Calculated properties

Q: What does HISS give for As on Ga's site near the interface of Al2O3 on As-terminated In0.5Ga0.5As(001) (2.2 Å into the In0.5Ga0.5As from interface 2, the lower As-terminated (001) face of In0.5Ga0.5As against Al2O3, at a site bonded to 4 As) (remark: one site in one model; the same calculation in HSE06 missed its lab check)?
A: The transition level above valence band of In0.5Ga0.5As (+1/0) is 0.46 eV.